DFT results

hybrid DFT (HSE06) run on SmFeO3 (Pnma) (remark: doubtful) finished: computed band gap = 0.92 eV; vs experimental value: optical gap = 2.06 eV
hybrid DFT (HSE06) run on Li4CaBi2 (C2/m, monoclinic) finished: computed band gap = 0.99 eV
hybrid DFT (HSE06) run on (11-20) Zr2PbC MAX phase surface, 6.7 Å thick film finished: computed band gap = 0.00 eV
HISS run on (010) O′3-type Na3SbCo2O6 surface, 13.6 Å thick film finished: computed band gap = 4.13 eV